DFT results

* BiAsTe3 (C2/m): r2SCAN+U+rVV10 mean atomic volume 32.0 A^3/atom
* MgAlGeN3 (P21): HSEsol mean atomic volume 11.1 A^3/atom